Calculated properties

Formula; System; Functional; Remark; Change in work function on coating [eV]
bare WC(0001), ending in W; ordered monolayer of the thiol C10H5F17S (R-SH → RS* + ½ H2, R = 1H,1H,2H,2H-perfluorodecyl), packing density 2.73 molecules/nm², 1 per supercell; rev-vdW-DF2; "this kind of calculation missed its lab check; such changes were mostly too negative"; -1.34